Within LAK on r2SCAN geometries, Si (Fd-3m) with Cd on 0.781% of the Si sites (3.9×10²⁰ cm⁻³) (periodic array of neutral dopants, at the undoped r2SCAN lattice, no spin-orbit coupling) (remark: not checked against measurements; its carriers are neither clearly free nor bound; the valence band edge is ill-defined) is found to have a computed center energy of the second-lowest minority-spin in-gap band relative to Ev of 0.43 eV, a computed bottom of the second-lowest minority-spin impurity band in the gap above the valence band edge of 0.30 eV, a computed top of the second-lowest minority-spin impurity band in the gap above the valence band edge of 0.57 eV, a filling of the second-lowest minority-spin impurity band in the gap of 6 %, a fraction on Cd of the second-lowest minority-spin impurity band in the band gap of 19 % and a share of the second-lowest minority-spin intragap impurity band carried by the host atoms adjacent to the Cd dopant of 31 %.

3C-SiC (F-43m) with Zn on 3.12% of the C sites (1.5×10²¹ cm⁻³) (periodic array of neutral dopants, at the undoped r2SCAN lattice, no spin-orbit coupling) was studied in TASK on r2SCAN geometries (remark: not checked against measurements; the valence band edge is ill-defined), where its computed center energy of the second-lowest minority-spin in-gap band relative to Ev equals 2.02 eV, its computed bottom of the second-lowest minority-spin impurity band in the gap above the valence band edge equals 1.93 eV, its computed top of the second-lowest minority-spin impurity band in the gap above the valence band edge equals 2.20 eV, its filling of the second-lowest minority-spin impurity band in the gap equals 9 %, its fraction on Zn of the second-lowest minority-spin impurity band in the band gap equals 29 % and its share of the second-lowest minority-spin intragap impurity band carried by the host atoms adjacent to the Zn dopant equals 29 %.

Within LAK on r2SCAN geometries, AlN (P63mc) at a doping level of 1.3×10²¹ cm⁻³ (2.78% substitution of Al by C) (q = 0 dopants in a periodic supercell, undoped-host r2SCAN lattice parameters, site symmetry Cs, scalar-relativistic) (remark: not checked against measurements) is found to have a computed center energy of the second-lowest minority-spin in-gap band relative to Ev of 5.16 eV, a computed bottom of the second-lowest minority-spin impurity band in the gap above the valence band edge of 5.01 eV, a computed top of the second-lowest minority-spin impurity band in the gap above the valence band edge of 5.23 eV, a filling of the second-lowest minority-spin impurity band in the gap of 0.0 %, a fraction on C of the second-lowest minority-spin impurity band in the band gap of 47 % and a share of the second-lowest minority-spin intragap impurity band carried by the host atoms adjacent to the C dopant of 11 %.

Within TASK on r2SCAN geometries, GaN (P63mc) with Sn on 1.39% of the N sites (6.1×10²⁰ cm⁻³) (periodic array of neutral dopants, at the undoped r2SCAN lattice, no spin-orbit coupling) (remark: not checked against measurements) is found to have a computed center energy of the second-lowest minority-spin in-gap band relative to Ev of 1.76 eV, a computed bottom of the second-lowest minority-spin impurity band in the gap above the valence band edge of 1.69 eV, a computed top of the second-lowest minority-spin impurity band in the gap above the valence band edge of 1.82 eV, a filling of the second-lowest minority-spin impurity band in the gap of 50 %, a fraction on Sn of the second-lowest minority-spin impurity band in the band gap of 36 % and a share of the second-lowest minority-spin intragap impurity band carried by the host atoms adjacent to the Sn dopant of 24 %.